{"compound": "tetragonal HfRuPdGa", "space_group": "I-4m2, #119", "method": "r2SCAN meta-GGA", "mean atoms-in-molecules (AIM) charge on Hf [e]": 1.68, "mean atoms-in-molecules (AIM) charge on Ru [e]": -0.99, "mean atoms-in-molecules (AIM) charge on Pd [e]": -0.89, "mean atoms-in-molecules (AIM) charge on Ga [e]": 0.20}
{"compound": "KOsTeO6", "space_group": "P312", "method": "r2SCAN meta-GGA", "Te 5p orbital occupancy per atom": 1.3, "occupied Te 5p band center relative to the valence band maximum [eV]": -6.48, "O 2p orbital occupancy per atom": 4.9, "occupied O 2p band center relative to the valence band maximum [eV]": -3.73}